Simulation summary

Task: estimate the ωB97X-V result for the transition state for the gas-phase protolysis reaction ReCl5 + HI → ReCl4I + HCl (S = 1 pathway).
Answer: interatomic distance R(Re-Cl) of the cleaving bond 2.47 Å, Re-Cl Mayer bond order (breaking bond) 0.65, interatomic distance R(H-I) of the cleaving bond 1.83 Å, H-I Mayer bond order (breaking bond) 0.56, interatomic distance R(Re-I) of the incipient bond 2.94 Å and Mayer bond order of the forming Re-I bond 0.60